1. monoclinic HfO2 (space group P21/c), Sn on Hf's site next to Sr on Hf's site, charge -2, atom: Sn with 6 O at 1.95 to 2.15 Å, part of the defect: HSE06 ΔSCF on r2SCAN geometries (remark: such values missed their lab check, which had only other elements) Sn 3d core-level binding energy shift relative to substitutional Sn on the Hf site in charge state 0 -0.55 eV
2. rhombohedral LaAlO$_3$ (space group R$\bar{3}$c, No. 167), tin substituting for aluminum (Sn$_{Al}$), charge -1, atom: Sn with 6 O at 2.11 to 2.20 Å, part of the defect: PBEsol ΔSCF on r2SCAN geometries (remark: such values missed their lab check, which had only other elements) Sn 3d core-level binding energy shift relative to substitutional Sn on the Al site in charge state +1 -1.64 eV
3. quartz (SiO$_2$) (space group P3$_2$21, No. 154), tin substituting for silicon paired with sodium at an interstitial site (Sn$_{Si}$–Na$_{i}$), charge +1, atom: Sn with 4 O at 1.91 to 1.94 Å, part of the defect: HSE06 ΔSCF on r2SCAN geometries (remark: such values missed their lab check, which had only other elements) Sn 3d core-level binding energy shift relative to substitutional Sn on the Si site in charge state 0 0.95 eV